Formula  Space group  experimental value  Method  Result
double perovskite Sr2AlSbO6  -  -  r2SCAN  density 5.94 g/cm³; energy above competing phases -28 meV/atom; cohesive energy 5.46 eV/atom
Li2Mn(O2)3  R-3  -  r²SCAN+U  density 3.14 g/cm³; energy above competing phases 278 meV/atom
Ba2CuWO6  I4/m, tetragonal  -  PBE  density 7.39 g/cm³; energy above competing phases 43 meV/atom; cohesive energy 5.68 eV/atom; states at Fermi level 0.08 per eV per atom
FeHfO3  Cmcm, orthorhombic  -  r2SCAN  density 9.13 g/cm³; energy above competing phases 124 meV/atom; cohesive energy 6.64 eV/atom
Rb3SeS2  P31m, trigonal  -  r²SCAN+rVV10  density 3.14 g/cm³; energy above competing phases 10 meV/atom; cohesive energy 2.99 eV/atom
TlAlF4·H2O  P-1, triclinic  -  r2SCAN  density 4.82 g/cm³; energy above competing phases 29 meV/atom; cohesive energy 4.35 eV/atom
phosphorus pentoxide (P2O5)  Cm, monoclinic  P4O10 (phase not stated): density = 2300 kg/m³, or 2.3 g/cm³ (298 K), cohesive energy = 1612.8 kcal/mol (298 K, crystalline, thermochemical)  r²SCAN+rVV10  density 2.96 g/cm³; energy above competing phases 47 meV/atom; cohesive energy 5.16 eV/atom
NaWOF2  Pna21, orthorhombic  -  r²SCAN+rVV10  density 7.08 g/cm³; energy above competing phases 515 meV/atom; cohesive energy 4.88 eV/atom
Fe3Ni  Fm-3m, cubic  -  r2SCAN  density 8.10 g/cm³; energy above competing phases 26 meV/atom; cohesive energy 4.70 eV/atom; states at Fermi level 0.69 per eV per atom
La2TlGe2  P4/mbm  -  PBE  density 7.62 g/cm³; energy above competing phases -26 meV/atom; cohesive energy 4.31 eV/atom; states at Fermi level 0.48 per eV per atom
LiNiSbO4  Imma, orthorhombic  -  r²SCAN+U  density 5.33 g/cm³; energy above competing phases 6 meV/atom
RbHSO3  R3m, rhombohedral  -  rev-vdW-DF2  density 3.07 g/cm³; energy above competing phases 100 meV/atom
NaLiH3  Pm-3m, cubic  -  r2SCAN  density 1.15 g/cm³; energy above competing phases 415 meV/atom; cohesive energy 1.82 eV/atom; states at Fermi level 0.19 per eV per atom
CsW2ReSe3  P21/m, monoclinic  -  PBE  density 8.11 g/cm³; cohesive energy 5.20 eV/atom; states at Fermi level 0.70 per eV per atom
Rb2MgVF6  Fm-3m, cubic  -  r²SCAN+U  density 4.28 g/cm³; energy above competing phases -3 meV/atom
U3Sb2As3  I4/mmm, tetragonal  -  r²SCAN+rVV10  density 9.84 g/cm³; energy above competing phases 16 meV/atom; cohesive energy 4.94 eV/atom; states at Fermi level 0.60 per eV per atom
cesium dichloroiodide (CsICl2)  R-3m, rhombohedral  density = 3.86 g/cm³  PBE  density 3.51 g/cm³; energy above competing phases -30 meV/atom; cohesive energy 2.38 eV/atom
CrRuAs  P-62m, hexagonal  -  r2SCAN  density 8.56 g/cm³; energy above competing phases 0 meV/atom; cohesive energy 4.49 eV/atom; states at Fermi level 0.44 per eV per atom
GaHCl2  P-1, triclinic  -  r²SCAN+rVV10  density 2.72 g/cm³; cohesive energy 2.91 eV/atom
antiperovskite Mn3SnN  -  -  r2SCAN  density 7.24 g/cm³; energy above competing phases -8 meV/atom; cohesive energy 3.88 eV/atom; states at Fermi level 0.32 per eV per atom
double perovskite Ca2FeOsO6  -  -  r²SCAN+U  density 6.16 g/cm³; energy above competing phases -37 meV/atom
Ca4Ni3C5  C2/m  -  r2SCAN  density 3.54 g/cm³; cohesive energy 5.29 eV/atom; states at Fermi level 0.20 per eV per atom
Mo2ClF5  I41md, tetragonal  -  r²SCAN+U  density 2.99 g/cm³; energy above competing phases 40 meV/atom
Li7Bi2S3Br7  P3m1, trigonal  -  r²SCAN+D4  density 3.95 g/cm³; energy above competing phases 28 meV/atom